Calculated properties

Formula, Space group, Theory, Remark, Volume [Å^3/atom]
SrTiNiAs2, I-4m2, r2SCAN+rVV10, -, 20.0
In3Al2P4As, Cm, PBEsol, -, 23.8
Co4Ga3Ge, P4/mmm, r²SCAN, doubtful, 11.7
BeCd2HgTe4, I-42m, MS2, -, 30.8
Mg2Hg2Se3S, Pm, r²SCAN, -, 26.9
FeCu2Al4, R-3m, SevenNet-0 (machine-learned potential), -, 13.9
TaNb3Mo4, P2/m, PBEsol, -, 16.3
LaRhAl2, Cmcm, r2SCAN+SOC, -, 20.7